When the band of the Si-C stretch of CH3 bonded to Si (one mode per cell) at the reacting site after the step SiH3CH3(g) → SiH3* + CH3* (at the two atoms of one dimer (bare Si and bare Ge)) on otherwise hydrogen-saturated 2×1 silicon (001) surface (lateral cell size 2.4 nm²) is calculated with PBEsol (remark: not checked against measurements; the product may have lower forms; rough, from few k-points), the infrared intensity (per cell, summed over both in-plane directions) is 7.0 km/mol. When the band of the antisymmetric Hf-N stretch of NH2 bonded to Hf (mixed with the torsion of NH2 bonded to Al; wag of NH2 bonded to Al; one mode per cell) at the reacting site after the step N-H* + N-Hf(NH2)3* → (N)2Hf(NH2)2* + NH3 (earlier: HfCl4 binds at N-H and loses Cl as HCl, then NH3 replaces the grafted group's Cl with NH2, releasing HCl (three times)) on AlN(10-10) slab with a single H adsorbed on every top-layer N and a single NH2 on every top-layer Al (lateral cell size 0.9 nm²) is calculated with r2SCAN+rVV10 (remark: not checked against measurements; the product may have lower forms), the infrared intensity (per cell, field normal to the surface) is 0.9 km/mol. We ran PBEsol on the band of the Si-O stretch of OH bonded to Si (mixed with the bend of OH bonded to Si; motion of the slab's own bonds; the higher in wavenumber of 2 such; one mode per cell) at the reacting site before the step O-H* + SiMe3(NEt2) → O-SiMe2(NEt2)* + CH4 on amorphous SiO2 with 4.1 OH per nm² (1.5 nm² cell) (remark: not checked against measurements; one small patch, and a learned potential made the glass) and found that its infrared intensity (per cell, field normal to the surface) is 0.0 km/mol. When the band of the C-C stretch of CH bonded to two C and Ru (one mode per cell) at the reacting site after the step O-H* + RuCp2 → O-Ru(C5H5)* + CpH on hydroxylated α-Al2O3(0001) (15.3 bridging OH/nm²) (lateral cell size 1.4 nm²) is calculated with PBEsol (remark: not checked against measurements; the product may have lower forms), the infrared intensity (per cell, field normal to the surface) is 9.9 km/mol.